Simulation summary

According to MS1, a sheet of As2Se3 [P-3m1] (1 layer) has a harmonic mean of the directional hole effective masses of 0.485 m_0.

According to HSE06, MnLiNaBr<sub>4</sub> [No. 82] has a harmonic mean of the directional hole effective masses of 1.675 m_0, an arithmetic mean of the Voigt and Reuss shear moduli of 2.88 GPa, a Young's modulus (Voigt–Reuss–Hill average) of 7.72 GPa, a c<sub>11</sub> of 11.17 GPa, a c<sub>12</sub> of 6.19 GPa and a c<sub>13</sub> of 7.28 GPa.

According to r²SCAN, Sn<sub>2</sub>Cd<sub>2</sub>Rb<sub>3</sub>CsTe<sub>8</sub> [No. 16] has a harmonic mean of the directional hole effective masses of 0.667 m_0 and a ΔE<sub>mix</sub> vs. I-42m Rb<sub>2</sub>CdSnTe<sub>4</sub> and I-42m Cs<sub>2</sub>CdSnTe<sub>4</sub> of 2.010 meV/atom.

At the r2SCAN+SOC level, TaMg<sub>2</sub>N<sub>3</sub> [No. 15] shows a harmonic mean of the directional hole effective masses of 0.623 m_0.